DFT results

Calculations on lithium thioindate in R3m with PBEsol+D3(BJ)+SOC yield an electron band mass of 0.17 mₑ.
Calculations on SbGaSO6 in P312 with PBEsol yield an electron band mass of 0.64 mₑ.
Calculations on Ba2Ag5BiS6 in C2/m with r²SCAN yield an electron band mass of 0.60 mₑ.
With TM, we obtain for Ca4PbO5 in I4/m an electron band mass of 0.87 mₑ.
With TM, we obtain for RbCsPtC2 in P3m1 an electron band mass of 0.35 mₑ.
Calculations on LiZn2GaSe4 in I-42m with optB88-vdW yield an electron band mass of 0.14 mₑ.
Calculations on ordered CuGaSe0.5Te1.5 in C2 with r²SCAN yield an electron band mass of 0.07 mₑ.
With PBEsol, we obtain for K2CdThTeS3 in Pm (remark: doubtful) an electron band mass of 0.65 mₑ.
With rVV10, we obtain for ordered PbSnS1.5Te0.5 in Amm2 (remark: doubtful: the gap is so narrow that the bands may be inverted) an electron band mass of 0.32 mₑ.
Calculations on LiRbHgTe in F-43m with WC yield an electron band mass of 0.34 mₑ.
With HSE06, we obtain for ordered SnPbS1.5Se0.5 in Cm an electron band mass of 0.15 mₑ.
With r²SCAN, we obtain for Rb2LuGaBr6 in R-3 an electron band mass of 0.68 mₑ.
Calculations on B4PAsSb2 in Pmm2 with PBEsol+D3(BJ) (remark: doubtful: the gap is so narrow that the bands may be inverted) yield an electron band mass of 0.33 mₑ.
Calculations on ZnTl2Se4 in I-42m with r2SCAN+rVV10 yield an electron band mass of 0.06 mₑ.
Calculations on ordered Mg0.5Cd0.25Zn0.25Se in P3m1 with PBEsol yield an electron band mass of 0.12 mₑ.
Calculations on CoGe2I6 in C2/m with r2SCAN+rVV10 yield an electron band mass of 4.65 mₑ.